Simulation summary

r2SCAN+rVV10 run on rhombohedral SnTe (R-3m), +1.5% biaxial strain in the (0001) plane finished: strain perpendicular to the (0001) plane = -1.837 %